First-principles data

[DFT-HSE06] N_i near the a-SiO2/a-InGaZnO4 interface, 1.8 Å into the amorphous InGaZnO4 from interface 2, bonded to 1 Ga + 2 O at charge +3, bonded to 1 In + 1 O + 1 Si + 1 Zn at charge -1 (remark: one site in one model; one charge is only metastable; the glass itself may hold the carrier; includes a wider rearrangement of the stack; its depth differs with its charge; this method missed its lab check; includes rebonding): vertical charge transition level above the VBM of amorphous InGaZnO4 (charge -1 → 0) = 0.64 eV, relaxation energy after the vertical transition from charge -1 to 0 = 2.53 eV, configuration coordinate displacement ΔQ for the 0/-1 transition = 16.6 amu^½ Å
[HSE06 ΔSCF on r2SCAN geometries] amorphous In-Ga-Zn-O (In:Ga:Zn = 2:1:1), O atom (neighbours Zn at 1.90 Å (which has 4 O), Zn at 1.96 Å (4 O), Zn at 1.97 Å (3 O), In at 2.19 Å (6 O); H at 2.14 Å; 2.02 Å from the defect) at an O vacancy with one H 3.1 Å away (charge -1; as H on metal; the missing O was bonded to 1 Ga and 2 Zn; the metals nearest to the vacant site are Zn at 1.6 Å, Ga at 1.6 Å, Zn at 2.2 Å, Zn at 2.6 Å and In at 3.3 Å) (remark: not checked against measurements; a learned potential made the glass; the structure isn't a minimum in HSE06; it may ionize in a larger cell; metals trap two of the electrons, and in HSE06 such forms are almost never as stable as charge +1; without the cell's charged background, about 0.2 eV higher per unit of positive charge): XPS chemical shift ΔEb of the O 1s level relative to its mean in the defect-free film = -0.57 eV